First-principles data

Crystal	Symmetry	System	Functional	Remark	Result
Pb5S4Te	Immm	(100) surface, 8.5 Å film	N12-SX	-	E_vac − E_CBM 3.0 eV
KVS2O8	R-3	N substituting for O (4-fold site), 1 in 32	HSE06	doubtful	theoretical widest DOS gap near the Fermi level EF 2.315 eV
cubic V3Mo5	Im-3m	-	r2SCAN	-	length of lattice vector a 6.166 Å
monoclinic Hf2Zr2SnS10	C2/m	two-dimensional crystal, 2 layers thick	TM	-	E_vac − E_CBM 5.5 eV
monoclinic Hf2Zr2NbN5	C2	-	r2SCAN	-	density of states within about 0.4 eV of the Fermi energy 0.345 states/eV per atom
rhombohedral Mg3Zr2	R-3m	titanium at the zirconium position, 1 out of 14	r2SCAN	-	substitution energy E_sub 0.1 eV
orthorhombic CaYCu2Ga4	Amm2	-	HSEsol	-	theoretical electronic band gap 0.0 eV
orthorhombic InCu3O2	Pccm	-	r2SCAN	-	length of lattice vector a 4.279 Å; lattice parameter b 7.298 Å; c-axis lattice parameter 5.862 Å